First-principles data

Formula	Space group	Case	Method	Remark	Result
CdBeSe2	Pna21	Ni on Cd's site	r²SCAN with HSE06 band edges	further charges may be stable	emission bandwidth at 300 K for hole capture by a center of charge -1 0.26 eV
orthorhombic disilicon dinitride oxide (Si2ON2)	No. 36	point defect Cu_Si	hybrid DFT (HSE06)	-	free-to-bound emission linewidth at 300 K (electron capture in charge state -1) 0.66 eV
monoclinic V3AlO9	No. 15	point defect F_O, Wyckoff site 8f, x = 0.17, y = 0.04, z = 0.85	r²SCAN with HSE06 band edges	further charges may be stable	emission bandwidth at 300 K for hole capture by a center of charge 0 0.64 eV
La3NbO7	Cmcm	O vacancy, site 16h at 0.12 0.31 0.53	r²SCAN with HSE06 band edges	further charges may be stable; The perfect crystal gains by a distortion that a defect or a carrier set off in another calculation, so it is probably unstable at 0 K, and these numbers are for the undistorted form	emission bandwidth at 300 K for hole capture by a center of charge +1 0.58 eV
double perovskite MgLa2GeO6	-	point defect V_O	r²SCAN with HSE06 band edges	-	emission bandwidth at 300 K for hole capture by a center of charge 0 0.72 eV
triclinic RuSi4P4	No. 1	point defect V_P, Wyckoff site 1a, x = 0.16, y = 0.02, z = 0.32	r²SCAN with HSE06 band edges	-	free-to-bound emission linewidth at 300 K (electron capture in charge state +1) 0.32 eV
beta-Al2Ca3N4	-	point defect Ca_Al	r²SCAN with HSE06 band edges	further charges may be stable	free-to-bound emission linewidth at 300 K (electron capture in charge state 0) 0.56 eV
orthorhombic PbNa2I4	No. 65	point defect Eu_Na	r²SCAN+rVV10 with HSE06 band edges	-	emission bandwidth at 300 K for hole capture by a center of charge -1 0.43 eV
cubic ordered Mg0.75Zn0.25O	No. 221	point defect V_O, crystallographic site 3d, (x, y, z) = (0.5, 0, 0)	r²SCAN with HSE06 band edges	further charges may be stable	free-to-bound emission linewidth at 300 K (electron capture in charge state +2) 0.66 eV
monoclinic TaGaSrO5	No. 15	point defect F_O, 4e Wyckoff site, (x, y, z) = (0, 0.06, 0.25)	r²SCAN with HSE06 band edges	further charges may be stable	emission bandwidth at 300 K for hole capture by a center of charge 0 0.71 eV
Mg3ZnSe4	P-43m	Se on Zn's site	r²SCAN+rVV10 with HSE06 band edges	-	emission bandwidth at 300 K for hole capture by a center of charge -1 0.56 eV
LiH	Fm-3m	H vacancy	r²SCAN with HSE06 band edges	-	emission bandwidth at 300 K for hole capture by a center of charge 0 0.73 eV
h-boron nitride	No. 194	point defect V_B	hybrid DFT (HSE06)	-	free-to-bound emission linewidth at 300 K (electron capture in charge state 0) 0.55 eV
orthorhombic ordered Cd0.2Zn0.8Se0.8S0.2	No. 44	point defect V_Cd	r²SCAN with HSE06 band edges	further charges may be stable	free-to-bound emission linewidth at 300 K (electron capture in charge state -1) 0.36 eV
cubic hafnium oxysulfide (HfOS)	No. 198	point defect Nb_Hf	r²SCAN with HSE06 band edges	-	emission bandwidth at 300 K for hole capture by a center of charge 0 0.44 eV
monoclinic CaTa2O21P6	No. 12	point defect H_i	r²SCAN with HSE06 band edges	further charges may be stable	emission bandwidth at 300 K for hole capture by a center of charge 0 0.78 eV